Computed values

[AMSET, without screening, in r2SCAN with spin-orbit coupling] Sc3InO6 (R3), temperature: 900, carriers: electrons, doping: 19: mobility of electrons at 900 K by AMSET = 3 cm²/(V s), Seebeck coefficient with 10¹⁹ electrons per cm³ at 900 K by AMSET = -420 μV/K, peak power factor with electrons at 900 K by AMSET = 3.1 μW/(cm K²)
[r²SCAN] LaGeTaO6 (P312) (remark: without LO-TO splitting): highest zone-center phonon = 762 cm⁻¹
[r²SCAN] YScGaSbO7 (Ima2, orthorhombic): formation energy = -2.75 eV per atom
[r2SCAN+rVV10] K2Ba6Cd7Sn9Ge30 (R3, rhombohedral), temperature: 300: lattice thermal conductivity in its best direction at 300 K by the Boltzmann equation in r2SCAN = 0.59 W/(m K), mean lattice thermal conductivity with one isotope of each element at 300 K by the Boltzmann equation in r2SCAN = 0.57 W/(m K), share of the heat-carrying phonons' scattering that is by four-phonon collisions at 300 K by the Boltzmann equation in r2SCAN = 15.1 %, free path beyond which half of the heat is carried at 300 K by the Boltzmann equation in r2SCAN = 52.9 nm, lattice thermal conductivity along a at 300 K by the Boltzmann equation in r2SCAN = 0.59 W/(m K), lattice thermal conductivity along b at 300 K by the Boltzmann equation in r2SCAN = 0.59 W/(m K)
[r²SCAN] LiAgCdSnSe4 (I-4, tetragonal), temperature: 300: lattice thermal conductivity along c at 300 K by the Boltzmann equation in r2SCAN = 1.48 W/(m K)
[PBEsol] Ac2InGe2 (P4/mbm, tetragonal), (310) facet: surface energy = 0.89 J/m²
[r²SCAN] Sr3WO6 (R-3c, rhombohedral), temperature: 300: lattice thermal conductivity in its best direction at 300 K by the Boltzmann equation in r2SCAN = 4.26 W/(m K), mean lattice thermal conductivity with one isotope of each element at 300 K by the Boltzmann equation in r2SCAN = 4.13 W/(m K), share of the heat-carrying phonons' scattering that is by four-phonon collisions at 300 K by the Boltzmann equation in r2SCAN = 6.6 %, free path beyond which half of the heat is carried at 300 K by the Boltzmann equation in r2SCAN = 31.9 nm, lattice thermal conductivity along a at 300 K by the Boltzmann equation in r2SCAN = 4.26 W/(m K), lattice thermal conductivity along b at 300 K by the Boltzmann equation in r2SCAN = 4.26 W/(m K)
[r²SCAN] Li2MgNb4O8 (P2/m), temperature: 300, grain: 20: lattice thermal conductivity in its best direction at 300 K by the Boltzmann equation in r2SCAN = 26.15 W/(m K), mean lattice thermal conductivity with one isotope of each element at 300 K by the Boltzmann equation in r2SCAN = 17.77 W/(m K), share of the heat-carrying phonons' scattering that is by four-phonon collisions at 300 K by the Boltzmann equation in r2SCAN = 12.0 %, free path beyond which half of the heat is carried at 300 K by the Boltzmann equation in r2SCAN = 28.2 nm, lattice thermal conductivity along a at 300 K by the Boltzmann equation in r2SCAN = 21.04 W/(m K), lattice thermal conductivity along b at 300 K by the Boltzmann equation in r2SCAN = 26.15 W/(m K)
[r2SCAN+rVV10] SnBi6Sb2Se (R3m, rhombohedral): magnetic moment = 0.00 μB per atom
[HSE06 with independent particles] Ba3LaSb3 (R3c), wavelength: 365: absorption coefficient at 365 nm on HSE06's bands = 50.11 per μm, electronic permittivity by independent particles on HSE06's bands = 10.52
[r²SCAN] La9BiP6S2 (P2/m, monoclinic), (11-6) facet: surface energy = 0.64 J/m²
[Boltzmann equation in the hybrid HSE06] Sr4Cu2O7 (C2/m, monoclinic), temperature: 600: mean lattice thermal conductivity at 600 K by the Boltzmann equation in HSE06 = 1.31 W/(m K), lattice thermal conductivity in its worst direction at 600 K by the Boltzmann equation in HSE06 = 1.18 W/(m K), ratio of the best direction's lattice thermal conductivity to the worst's at 600 K by the Boltzmann equation in HSE06 = 1.34, mean width of the phonons, as a share of their frequency, at 600 K by the Boltzmann equation in HSE06 = 6.80 %, share of the lattice thermal conductivity that is tunnelling between modes at 600 K by the Boltzmann equation in HSE06 = 39.56 %
[r2SCAN+rVV10] Ga2O2NCl5 (P-1, triclinic): density = 2.44 g/cm³, energy above competing phases = 16 meV/atom, cohesive energy = 3.44 eV/atom
[r²SCAN] Hf8C3N2 (C2/m, monoclinic): phonon-limited resistivity at 300 K = 40.6 μΩ cm
[r²SCAN] YMgAgPo3 (R3m, rhombohedral): magnetic moment = 0.00 μB per atom
[r²SCAN] Bi3IrO7 (Cmcm), (131) surface: surface energy = 0.69 J/m²